First-principles data

| compound | system | theory | remark | result |
|---|---|---|---|---|
| a-InGaZnO4 cooled at a rate of 3 × 10¹² K/s | O atom (of those within 4 Å) whose 1s level changes most at an O vacancy holding one H (charge -1; with two electrons trapped on metals) | LAK ΔSCF on r²SCAN geometries | not checked against measurements; a learned potential made the glass; without the cell's charged background, about 0.2 eV higher per unit of positive charge; some sites may ionize in a larger cell; some sites include a lasting rearrangement of the glass; most sites are probably less stable than at charge +1 | ΔE_B(O 1s) relative to the O average in the defect-free film (mean of the 6 sites coordinated to 1 In, 1 Ga and 1 Zn) -0.50 eV |
| interface model of orthorhombic Hf0.5Zr0.5O2(100) on a-SiO2 | O atom (bonded to 1 O at 1.46 Å, 2 Hf at 2.10 to 2.29 Å and 1 Zr at 2.21 Å; 2.5 Å from the defect's centre; 2.1 Å into the orthorhombic Hf0.5Zr0.5O2 from the interface) at an O vacancy with added 2 F (charge +2; 0.3 Å into the orthorhombic Hf0.5Zr0.5O2 from the interface) in a stack | HSE06 ΔSCF | atoms' shifts narrowly missed their lab check; one small model of the interface; the alloy is an ordered stand-in; the defect has rebonded away from its first site | O 1s core-level shift relative to the same atom in the defect-free structure 3.41 eV |
| amorphous In-Ga-Zn oxide (In:Ga:Zn = 3:1:1) | O atom (neighbours Zn at 1.91 Å (which has 4 O), In at 2.08 Å (5 O), In at 2.15 Å (5 O); 2.53 Å from the defect) at interstitial H (charge -1; as H on metal; nearest metals In at 1.9 Å, In at 2.2 Å, Ga at 2.8 Å, Zn at 2.9 Å and In at 2.9 Å) | r²SCAN ΔSCF | not checked against measurements; a learned potential made the glass; usually not the lowest form at this charge; without the cell's charged background, about 0.2 eV higher per unit of positive charge | ΔBE(O 1s) relative to the O mean in the defect-free film -0.65 eV |
| HfO2 on Si(001) with an interfacial SiO2 layer | O atom (bonded to 1 Si at 1.62 Å and 1 Al at 1.70 Å with an angle of 136°; bonded to the added Al; at the Si/SiO2 interface at the channel's upper face) at a Si dangling bond (backed by two Si and one O) with Al in place of the Si (charge 0; 0.7 Å into the Si from the Si/SiO2 interface at the channel's upper face) in a stack | HSE06 ΔSCF | atoms' shifts narrowly missed their lab check; one small model of the interface | O 1s BE shift vs. the mean BE inside defect-free a-SiO2 on the channel's top surface -1.65 eV |
| A-La2O3 | (Y_La + Zr_La) complex, charge +1, on the O site with 4 La at 2.37 to 2.45 Å, atom: O with 1 Zr at 2.18 Å, 1 Y at 2.52 Å and 4 La at 2.67 to 3.23 Å, 2.2 Å from the defect | HSE06 ΔSCF on r²SCAN geometries | such values missed their lab check | O 1s core-level shift relative to the same site in the perfect crystal 0.52 eV; O 1s core-level binding energy shift relative to the average over O sites in the perfect crystal 0.26 eV |
| amorphous In-Zn oxide (In:Zn = 1:1) | O atom (of a hydroxyl; neighbours In at 2.07 Å (which has 5 O), In at 2.30 Å (6 O), In at 2.47 Å (6 O); H at 1.010 Å; 1.01 Å from the defect) at interstitial H (charge +1; as a hydroxyl; nearest metals In at 2.6 Å, Zn at 2.6 Å, In at 2.6 Å, In at 2.7 Å and In at 3.2 Å) | r²SCAN ΔSCF | a learned potential made the glass; without the cell's charged background, about 0.2 eV higher per unit of positive charge | ΔBE(O 1s) relative to the O mean in the defect-free film 1.24 eV |
| SiO2 on GaN(1-100) | O atom (bonded to 1 H at 0.97 Å, 1 Si at 1.71 Å and 1 Ga at 2.00 Å; 1.7 Å from the defect's centre; 0.9 Å into the amorphous SiO2 from the interface) at a Ga dangling bond (backed by three N) with added H (charge +2; 0.3 Å into the amorphous SiO2 from the interface) in a stack | PBEsol ΔSCF on HSE06 geometries | atoms' shifts narrowly missed their lab check; one small model of the interface; the passivant doesn't stay bonded at the defect; a bond of the stack has broken; the defect has rebonded away from its first site | O 1s core-level shift relative to the same atom in the defect-free structure 4.13 eV; initial-state O 1s binding energy shift relative to the same atom in the defect-free structure 3.64 eV; final-state term of ΔE_B(O 1s) relative to the same atom in the defect-free model 0.49 eV |
| Ga2O3 in the amorphous state | O atom (neighbours Ga at 1.80 Å (which has 4 O), Ga at 1.83 Å (4 O); 2.9 Å from the defect) at an O vacancy holding two H (charge 0; as two H on metals; the missing O was bonded to 3 Ga; nearest metals Ga at 1.7 Å, Ga at 2.1 Å, Ga at 2.9 Å, Ga at 3.2 Å and Ga at 3.5 Å) | r²SCAN ΔSCF | not checked against measurements; a learned potential made the glass | ΔBE(O 1s) relative to the O mean in the defect-free film -0.90 eV |
| a-InGaZnO (In:Ga:Zn = 2:3:1) | O atom (of those within 4 Å) whose 1s level changes most at an O vacancy (charge +2) | LAK ΔSCF on r²SCAN geometries | not checked against measurements; a learned potential made the glass; without the cell's charged background, about 0.2 eV higher per unit of positive charge; some sites include a lasting rearrangement of the glass | ΔE_B(O 1s) relative to the O average in the defect-free film (mean of 36 sites) 0.41 eV; E_b(O 1s, lowest of 36 sites) − E_b(O 1s, defect-free film mean) -0.71 eV; O 1s chemical shift with respect to the average O 1s binding energy in the defect-free film, highest of 36 sites 1.38 eV; relative O 1s binding energy (O mean in the defect-free film set to zero), mean across the 8 sites with 2 In + 1 Ga coordination 0.03 eV; ΔE_B(O 1s) relative to the O average in the defect-free film (mean of the 5 sites coordinated to 2 In, 1 Ga and 1 Zn) 0.41 eV; relative O 1s binding energy (O mean in the defect-free film set to zero), mean across the 7 sites with 1 In + 2 Ga coordination 0.73 eV |
| hydroxylated wurtzite ZnO(0001) (5.6 bridging OH/nm²) | O atom (bonded to C, and to Zn of the surface; O-C 1.17 Å, O-surface Zn 2.27 Å) of intact adsorbed Mo(CO)6, adsorbed at a surface density of 0.92 × 10¹⁴ per cm² | HSE06 ΔSCF on r²SCAN+rVV10 geometries | not checked against measurements; the slab has an unscreened polarization field; a bond of the surface opens | core-level O 1s binding-energy shift relative to O bonded to C in gaseous hexacarbonylmolybdenum -3.72 eV |
| a-InGaZnO (In:Ga:Zn = 3:2:1) | O atom (neighbours In at 2.09 Å (which has 6 O), In at 2.20 Å (6 O), In at 2.23 Å (6 O), In at 2.53 Å (5 O); 2.5 Å from the defect) at an O vacancy holding two H (charge 0; as two H on metals; the missing O was bonded to 2 In and 1 Ga; nearest metals Ga at 2.0 Å, In at 2.0 Å, In at 2.2 Å, Ga at 3.2 Å and Ga at 3.4 Å) | HSE06 ΔSCF on r²SCAN geometries | not checked against measurements; a learned potential made the glass | ΔBE(O 1s) relative to the O mean in the defect-free film -0.73 eV |
| amorphous Ga-Zn-O with Ga:Zn = 5:1 | O atom (neighbours Ga at 1.86 Å (which has 4 O), Ga at 1.86 Å (4 O), Ga at 1.90 Å (4 O)), defect-free quenched configuration #7 | r²SCAN ΔSCF | not checked against measurements; a learned potential made the glass | ΔBE(O 1s) relative to the O mean in the defect-free film 0.18 eV |
| bilayer model 2 of a-SiO2 on top of a-InGaZnO4 | O atom (bonded to 2 Si at 1.61 to 1.62 Å with an angle of 138°; 3.1 Å from the defect's centre; 2.3 Å into the amorphous SiO2 from the interface) at an O vacancy with added F (charge +1; 0.5 Å into the amorphous SiO2 from the interface) in a stack | HSE06 ΔSCF | atoms' shifts narrowly missed their lab check; one small model of the interface; includes a wider rearrangement of the stack | O 1s core-level shift relative to the same atom in the defect-free structure -0.44 eV |
| amorphous In-Ga-Zn oxide (In:Ga:Zn = 1:3:2) | O atom (neighbours Ga at 1.78 Å (which has 4 O), In at 2.04 Å (5 O), In at 2.13 Å (5 O)), defect-free, quenched sample 8 | LAK ΔSCF on r²SCAN geometries | not checked against measurements; a learned potential made the glass | ΔBE(O 1s) relative to the O mean in the defect-free film -0.45 eV |
| amorphous Ga-Zn-O with Ga:Zn = 1:5 | O atom (of those within 4 Å) whose 1s level changes most at an O vacancy holding one H (charge -1; with two electrons trapped on metals) | LAK ΔSCF on r²SCAN geometries | not checked against measurements; a learned potential made the glass; without the cell's charged background, about 0.2 eV higher per unit of positive charge; some sites may ionize in a larger cell; some sites aren't minima in HSE06; most sites are probably less stable than at charge +1 | ΔE_B(O 1s) relative to the O average in the defect-free film (mean of 25 sites) -0.32 eV; E_b(O 1s, lowest of 25 sites) − E_b(O 1s, defect-free film mean) -1.20 eV; O 1s chemical shift with respect to the average O 1s binding energy in the defect-free film, highest of 25 sites 0.93 eV; relative O 1s binding energy (O mean in the defect-free film set to zero), mean across the 3 sites with 1 Ga + 2 Zn coordination -0.77 eV; relative O 1s binding energy (O mean in the defect-free film set to zero), mean across the 9 sites with 1 Ga + 3 Zn coordination -0.06 eV; O 1s XPS binding-energy shift from the element's average in the defect-free film (mean over the 7 sites 4-fold coordinated by Zn) -0.51 eV |
| amorphous HfO2 on amorphous In2O3 | O atom (bonded to 1 H at 1.05 Å, 2 Hf at 2.15 Å and 1 In at 2.26 Å; bonded to the added H; 1.7 Å into the amorphous HfO2 from the interface) at Al on In's site with added H (charge +1; 1.0 Å into the amorphous HfO2 from the interface) in a stack | r²SCAN ΔSCF on HSE06 geometries | atoms' shifts narrowly missed their lab check; one small model of the interface | O 1s core-level shift relative to the same atom in the defect-free structure 1.67 eV |
| α-cristobalite SiO2(101) with 4.9 single silanols per nm² | O atom (in C12H21O5Ti; bonded to C and Ti; accepting an H bond from O; one of 2 alike) of the adsorbed product of the step O-Ti(C5Me5)(OMe)2* + O3 → O-Ti(OMe)2(C5Me5O3)* (earlier: Ti(C5Me5)(OMe)3 binds at O-H and loses OMe as MeOH), coverage 0.61 per nm² | HSE06 ΔSCF on r²SCAN+rVV10 geometries | not checked against measurements; the product may have lower forms | core-level O 1s binding-energy shift (relative to O bonded to C and Ti in gaseous Ti(C5Me5)(OMe)3) 0.92 eV |
| a-InGaZnO (In:Ga:Zn = 1:4:1) | O atom (of a hydroxyl; neighbours Ga at 1.92 Å (which has 5 O), Zn at 2.17 Å (5 O), Zn at 2.31 Å (5 O); H at 0.984 Å; 0.98 Å from the defect) at interstitial H (charge -1; as a hydroxyl; nearest metals Ga at 2.5 Å, Zn at 2.5 Å, Ga at 2.5 Å, Ga at 2.5 Å and Ga at 2.7 Å) | r²SCAN ΔSCF | a learned potential made the glass; metals trap two of the electrons, and in HSE06 such forms are almost never as stable as charge +1; includes a lasting rearrangement of the glass; without the cell's charged background, about 0.2 eV higher per unit of positive charge | ΔBE(O 1s) relative to the O mean in the defect-free film 0.38 eV |
| hydroxylated anatase TiO2(001) at a terminal OH coverage of 4.7 nm⁻² | O atom (bonded to C and Hf, and to Ti of the surface; one of 3 alike) of intact adsorbed Hf(OMe)4, adsorbed at a surface density of 0.78 × 10¹⁴ per cm² | HSE06 ΔSCF on r²SCAN+rVV10 geometries | not checked against measurements; the real surface's full reconstruction is left out | E_B(O 1s) − E_B(O 1s of O bonded to C and Hf in Hf(OMe)4 gas) 0.41 eV |
| monoclinic ZrO2 | (Ca_Zr + V_O) complex, charge -2, on the O site with 3 Zr at 2.05 to 2.16 Å, atom: O with 2 Zr at 1.96 to 2.07 Å and 1 Ca at 2.20 Å, 2.2 Å from the defect | r²SCAN ΔSCF | such values missed their lab check | O 1s core-level shift relative to the same site in the perfect crystal -0.76 eV; O 1s core-level binding energy shift relative to the average over O sites in the perfect crystal -0.99 eV; initial-state term of ΔE_B(O 1s) (defective minus perfect crystal, same site) -0.79 eV; screening contribution to the O 1s binding-energy shift with respect to the corresponding site in the pristine crystal 0.03 eV |
| amorphous In-Ga-O with In:Ga = 1:5 | O atom (neighbours Ga at 1.93 Å (which has 5 O), Ga at 1.95 Å (5 O), In at 2.08 Å (5 O), Ga at 2.29 Å (5 O); 2.43 Å from the defect) at interstitial H (charge -1; as H on metal; nearest metals Ga at 1.5 Å, In at 2.2 Å, Ga at 2.7 Å, Ga at 3.1 Å and Ga at 3.2 Å) | LAK ΔSCF on r²SCAN geometries | not checked against measurements; a learned potential made the glass; usually not the lowest form at this charge; without the cell's charged background, about 0.2 eV higher per unit of positive charge | ΔBE(O 1s) relative to the O mean in the defect-free film -0.63 eV |
| alpha-Al2O3 | (Ga_Al + Ga_Al) complex, charge 0, atom: O with 2 Al at 1.85 Å and 2 Ga at 2.05 Å, 2.0 Å from the defect | PBEsol ΔSCF on r²SCAN geometries | such values missed their lab check | O 1s core-level shift (CLS) referenced to the ideal bulk crystal -0.27 eV |
| amorphous HfO2/amorphous InGaZn4O7 heterostructure | O atom (bonded to 3 Zn at 1.97 to 2.00 Å and 1 In at 2.27 Å; 4.6 Å from the defect's centre; 3.3 Å into the amorphous InGaZn4O7 from the interface) at an O vacancy with added N (charge +1; 0.2 Å into the amorphous HfO2 from the interface) in a stack | HSE06 ΔSCF | atoms' shifts narrowly missed their lab check; one small model of the interface | O 1s core-level shift relative to the same atom in the defect-free structure 0.10 eV |
| amorphous In-Zn oxide (In:Zn = 5:1) | O atom (of a hydroxyl; neighbours In at 2.17 Å (which has 5 O), In at 2.25 Å (6 O), In at 2.28 Å (6 O); H at 0.995 Å; 0.99 Å from the defect) at interstitial H (charge -1; as a hydroxyl; nearest metals In at 2.6 Å, In at 2.6 Å, In at 2.7 Å, Zn at 2.9 Å and In at 2.9 Å) | r²SCAN ΔSCF | a learned potential made the glass; it may ionize in a larger cell; metals trap two of the electrons, and in HSE06 such forms are almost never as stable as charge +1; includes a lasting rearrangement of the glass; without the cell's charged background, about 0.2 eV higher per unit of positive charge | ΔBE(O 1s) relative to the O mean in the defect-free film 1.62 eV |